DFT results

HISS predicts that V_O near the a-SiO2/a-InGaZnO4 interface, model 2 (5.7 Å into the amorphous SiO2 from interface 2) (remark: one site in one model; the same calculation in HSE06 missed its lab check) has an E(+2/0) − E_V, with E_V of amorphous InGaZnO4 of 3.07 eV.